## orthorhombic ZrHf3O8 [No. 65]
optB88-vdW results
effective mass of electrons: 1.00 m0

## orthorhombic Mo3WS8 [No. 44]
DFT-LDA results
remark: doubtful
effective mass of electrons: 0.54 m0